Computed values

r2SCAN (VASP, relaxed, arrangements: 3, spin orbit: False) predicts that the O→Si⁴⁺→S hop of As around site 20 in the -5.0%-strained Si(110)/SiO$_2$ interface model E (S on the O site, Si-O-Si bond angles of 148° and 132°) has a formation energy relative to the atom in crystalline Si of 4.53 eV and an energy change in the hop of -1.16 eV.